* near-interface Si dangling bond with three C back-bonds at nitrided SiO2 on polar-face 4H-SiC, 0.7 Å into the 4H-SiC from interface 1, the Si face, (0001), of 4H-SiC against nitrided SiO2, total charge 0, reaction: Si-H + NH3 → Si-NH2 + H2: HSE (remark: one path at one site in one model; an end point may not be fully relaxed; not checked against measurements) energy of the transition state relative to the neutral passivated site alone and NH3 in the gas 1.70 eV, energy of the final state relative to the neutral passivated site alone and NH3 in the gas 1.49 eV
* Ge dangling bond back-bonded to three Ge atoms near the GeO2/Ge(001) interface, 0.9 Å into the Ge from interface 1, total charge 0, reaction: Ge-H + NH3 → Ge-NH2 + H2: HSE (remark: one path at one site in one model; a route with other bond changes is lower; an end point may not be fully relaxed; not checked against measurements) energy of the transition state relative to the neutral passivated site alone and NH3 in the gas 2.58 eV
* near-interface Si dangling bond with three N back-bonds at Si3N4 on both polar faces of Al0.25Ga0.75N, 5.1 Å into the amorphous Si3N4 from interface 2, the N face, (000-1), of Al0.25Ga0.75N against Si3N4, total charge 0, reaction: among the atoms of Si-H + NH3, a step that breaks Si-H, Si-H and N-H and forms Si-H, Si-H and H-N: RPBE (remark: one path at one site in one model; a more direct path may be much lower; not checked against measurements) energy of the transition state relative to the neutral passivated site alone and NH3 in the gas 3.29 eV